Computed values

Crystal & System & Theory & Remark & Lower limit of log10 of the uptake rate on molybdenum (110) over that on hydrogen-terminated cristobalite at 150 °C & Lower limit of log10 of the uptake rate on molybdenum (110) over that on hydrogen-terminated cristobalite at 250 °C & Lower limit of log10 of the uptake rate on molybdenum (110) over that on hydrogen-terminated cristobalite at 350 °C & Upper-bound log10 uptake-rate ratio, Mo(110) to H-terminated cristobalite, at 150 °C & Upper-bound log10 uptake-rate ratio, Mo(110) to H-terminated cristobalite, at 250 °C & Upper-bound log10 uptake-rate ratio, Mo(110) to H-terminated cristobalite, at 350 °C \\
\hline
bare Mo(110) versus α-cristobalite SiO2(101) with 4.9 Si-H per nm² & initial uptake of bis(ethylbenzene)molybdenum with no inhibitor, precursor pressure of 10 Pa & transition-state theory on rev-vdW-DF2//r²SCAN+rVV10 (no better than guessing on published processes) & this method missed its lab check on sticking probabilities; first steps on ideal surfaces, not a film's selectivity; the limits are for a further step that takes 1 s or no time; this approach missed its lab check on selectivity; uptake on H-terminated cristobalite is rough; uptake on Mo(110) may be too high & 19.2 & 16.3 & 14.4 & 28.0 & 24.9 & 21.5 \\